DFT results

GeGa2Te4 [I-4m2]; PET-OMAD-S (machine-learned potential); lowest optical phonon frequency at Γ (imaginary shown as negative) -66.85 cm-1
InSc4YN6 [Cm], -4.5% uniaxial deformation along [010], cell otherwise fixed; r²SCAN; harmonic mean of the directional hole effective masses 0.423 m0; σ_uniaxial (tensile > 0) -20.85 GPa